DFT-HSE06 gives MoAlN2(11-20) surface in No. 156 (6.0 Å thick film) (remark: doubtful: it includes the strain energy of another functional's geometry) an E_surf of 0.95 J/m^2.